Calculated properties

r²SCAN+rVV10 gives AgZr2Se4 [Fd-3m, No. 227] a closest Ag–Se contact distance of 2.56 angstrom and a closest Zr–Se contact distance of 2.71 angstrom.
r²SCAN predicts that CaPd(PO4)2 [P-3] has a basal-plane hole effective mass of 2.7 m_e and a hole effective mass along the c axis of 3.8 m_e.
HSE predicts that CsI4 [P21/c] has a calculated E_gap of 2.47 eV.
r²SCAN shifted to the HSE06 gap + SOC gives BiCdSe2I [C2/m, No. 12] a calculated absorption threshold measured from the band-gap energy of 0.11 eV, an optical absorption edge at 10 μm⁻¹ (direct transitions only) of 2.06 eV, a direct absorption coefficient at 589 nm of 12 per μm and a theoretical maximum power conversion efficiency of a 0.5 μm thick solar cell from direct absorption of 26.9 %.